First-principles data

According to r2SCAN meta-GGA, an O atom (bonded to 1 In, 1 Ga and 2 Zn at 1.89 to 2.14 Å) in In-Ga-Zn oxide (amorphous, 2:1:1 metal atomic ratio) (melt-quench model no. 7, without defects) (remark: such values missed their lab check; a learned potential made the glass) has a ¹⁷O quadrupole coupling constant (C_Q) of 3.28 MHz and an electric field gradient asymmetry parameter of 0.48.

At the HSE06 on r²SCAN geometries level, an O atom (bonded to 2 In and 2 Zn; 3.91 Å from the defect) at interstitial H (charge +1; as a hydroxyl; nearest metals In at 2.4 Å, In at 2.7 Å, Zn at 2.8 Å, Ga at 2.8 Å and In at 2.9 Å) in InGaZnO$_4$ in the amorphous state (remark: such values missed their lab check; a learned potential made the glass) shows a ¹⁷O quadrupole coupling constant (C_Q) of 1.49 MHz.

At the HSE06 on r²SCAN geometries level, an O atom (bonded to 3 In; to 4 In without the defect; 1.74 Å from the defect) at an O vacancy (charge +2; the missing O was bonded to 3 In; nearest metals In at 2.2 Å, In at 2.2 Å, In at 2.7 Å, In at 3.4 Å and In at 3.6 Å) in In-Ga-Zn oxide (amorphous, 3:1:1 metal atomic ratio) (remark: such values missed their lab check; a learned potential made the glass; includes a lasting rearrangement of the glass) shows a ¹⁷O quadrupole coupling constant (C_Q) of 6.45 MHz.

At the r2SCAN meta-GGA level, an O atom (bonded to 3 Ga; 3.89 Å from the defect) at an O vacancy (charge 0; the missing O was bonded to 2 Ga; nearest metals Ga at 1.3 Å, Ga at 1.6 Å, Ga at 3.0 Å, Ga at 3.5 Å and Ga at 3.7 Å) in Ga$_2$O$_3$ in the amorphous state (remark: such values missed their lab check; a learned potential made the glass; includes a lasting rearrangement of the glass) shows a ¹⁷O quadrupole coupling constant (C_Q) of 5.14 MHz and an electric field gradient asymmetry parameter of 0.78.

According to LAK on r²SCAN geometries, an O atom (bonded to 3 In and 1 Zn; 2.67 Å from the defect) at interstitial H (charge -1; as H on metal; nearest metals In at 1.8 Å, In at 2.1 Å, In at 2.7 Å, Zn at 3.1 Å and Zn at 3.4 Å) in non-crystalline In-Zn oxide of metal composition In:Zn = 2:1 (remark: such values missed their lab check; a learned potential made the glass; usually not the lowest form at this charge) has a ¹⁷O quadrupole coupling constant (C_Q) of 2.75 MHz.

At the r²SCAN with semicore states level, an O atom (bonded to 1 In and 3 Zn at 1.84 to 2.21 Å) in In-Ga-Zn oxide (amorphous, 1:1:2 metal atomic ratio) (melt-quench model no. 1, without defects) (remark: such values missed their lab check; a learned potential made the glass) shows a ¹⁷O quadrupole coupling constant (C_Q) of 2.63 MHz.

At the HSE06 on r²SCAN geometries level, an O atom (bonded to 2 In and 2 Zn; 3.72 Å from the defect) at interstitial H (charge +1; as a hydroxyl; nearest metals In at 2.6 Å, Zn at 2.6 Å, In at 2.7 Å, In at 2.8 Å and Ga at 3.2 Å) in In-Ga-Zn oxide (amorphous, 4:1:1 metal atomic ratio) (remark: such values missed their lab check; a learned potential made the glass) shows a ¹⁷O quadrupole coupling constant (C_Q) of -2.03 MHz.

At the HSE06 on r²SCAN geometries level, an O atom (bonded to 1 In and 3 Zn; to 4 Zn without the defect; 3.71 Å from the defect) at an O vacancy holding one H (charge -1; as H on metal; the missing O was bonded to 1 In and 3 Zn; nearest metals Zn at 1.5 Å, Zn at 1.8 Å, In at 2.0 Å, Zn at 2.5 Å and Zn at 3.1 Å) in non-crystalline In-Zn oxide of metal composition In:Zn = 1:3 (remark: such values missed their lab check; a learned potential made the glass; it may ionize in a larger cell; metals trap two of the electrons, and in HSE06 such forms are almost never as stable as charge +1) shows a ¹⁷O quadrupole coupling constant (C_Q) of 3.36 MHz.

At the HSE06 on r²SCAN geometries level, an O atom (bonded to 4 In at 2.15 to 2.24 Å) in non-crystalline In-Ga oxide of metal composition In:Ga = 3:1 (melt-quench model no. 4, without defects) (remark: such values missed their lab check; a learned potential made the glass) shows a ¹⁷O quadrupole coupling constant (C_Q) of 1.85 MHz.

At the HSE06 on r²SCAN geometries level, an O atom (bonded to 1 In, 1 Ga and 2 Zn; 3.38 Å from the defect) at interstitial H (charge -1; as a hydroxyl; nearest metals In at 2.4 Å, In at 2.5 Å, Ga at 2.6 Å, Zn at 2.7 Å and Zn at 2.8 Å) in amorphous In-Ga-Zn oxide (In:Ga:Zn = 3:1:2) (remark: such values missed their lab check; a learned potential made the glass; metals trap two of the electrons, and in HSE06 such forms are almost never as stable as charge +1) shows a ¹⁷O quadrupole coupling constant (C_Q) of 3.17 MHz.

At the r2SCAN meta-GGA level, an O atom (bonded to 2 Ga and 1 Zn at 1.83 to 2.06 Å) in amorphous In-Ga-Zn oxide (In:Ga:Zn = 1:3:2) (defect-free, quenched sample 3) (remark: such values missed their lab check; a learned potential made the glass) shows a ¹⁷O quadrupole coupling constant (C_Q) of 4.13 MHz and an electric field gradient asymmetry parameter of 0.49.

According to HSE06 on r²SCAN geometries, an O atom (bonded to 2 In and 1 Ga at 1.92 to 2.13 Å) in In-Ga-Zn oxide (amorphous, 10:1:1 metal atomic ratio) (melt-quench model no. 2, without defects) (remark: such values missed their lab check; a learned potential made the glass) has a ¹⁷O quadrupole coupling constant (C_Q) of 5.17 MHz.

According to HSE06 on r²SCAN geometries, an O atom (bonded to 1 In and 3 Zn; 2.83 Å from the defect) at an O vacancy holding two H (charge 0; as two H on metals; the missing O was bonded to 1 In and 3 Zn; nearest metals Zn at 1.9 Å, Zn at 2.1 Å, Zn at 2.3 Å, In at 2.6 Å and Zn at 3.1 Å) in In-Ga-Zn oxide (amorphous, 1:1:4 metal atomic ratio) (remark: such values missed their lab check; a learned potential made the glass) has a ¹⁷O quadrupole coupling constant (C_Q) of 3.18 MHz.

At the HSE06 on r²SCAN geometries level, an O atom (bonded to 1 In, 1 Ga and 1 Zn at 1.80 to 2.11 Å) in In-Ga-Zn oxide (amorphous, 2:2:1 metal atomic ratio) (melt-quench model no. 2, without defects) (remark: such values missed their lab check; a learned potential made the glass) shows a ¹⁷O quadrupole coupling constant (C_Q) of 6.15 MHz.

According to HSE06 on r²SCAN geometries, an O atom (bonded to 2 In and 2 Zn; 3.19 Å from the defect) at an O vacancy (charge 0; the missing O was bonded to 3 In and 2 Zn; nearest metals In at 1.5 Å, Zn at 2.2 Å, Zn at 2.3 Å, In at 2.6 Å and In at 2.6 Å) in non-crystalline In-Zn oxide of metal composition In:Zn = 1:5 (remark: such values missed their lab check; a learned potential made the glass) has a ¹⁷O quadrupole coupling constant (C_Q) of -2.62 MHz.

At the LAK on r²SCAN geometries level, an O atom (bonded to 2 In, 1 Ga and 1 Zn; 3.24 Å from the defect) at an O vacancy holding one H (charge -1; as H on metal; the missing O was bonded to 3 In and 1 Ga; nearest metals Ga at 2.0 Å, In at 2.3 Å, In at 2.3 Å, In at 2.8 Å and Zn at 3.5 Å) in In-Ga-Zn oxide (amorphous, 3:2:1 metal atomic ratio) (remark: such values missed their lab check; a learned potential made the glass; it may ionize in a larger cell; metals trap two of the electrons, and in HSE06 such forms are almost never as stable as charge +1; includes a lasting rearrangement of the glass) shows a ¹⁷O quadrupole coupling constant (C_Q) of -3.62 MHz.